{"compound": "Cd5 O1 S4", "space_group": "I-4m2, #119", "method": "Boltzmann equation in r²SCAN", "wave-like tunneling fraction of the lattice thermal conductivity at 300 K from the Boltzmann transport equation with r2SCAN [%]": 2.04, "r2SCAN anisotropy ratio (max/min) of the lattice thermal conductivity κL at 300 K": 1.54, "lattice thermal conductivity along the least conductive direction at 300 K (r2SCAN) [W/(m·K)]": 4.33, "r2SCAN average phonon linewidth-to-frequency ratio at 300 K [%]": 1.3, "κl,avg (300 K, phonon BTE, r2SCAN) [W/(m·K)]": 5.89}